Computed values

[r²SCAN+rVV10] sodium thallium bromide NaTlBr4 (Cmcm): formation energy = -0.96 eV per atom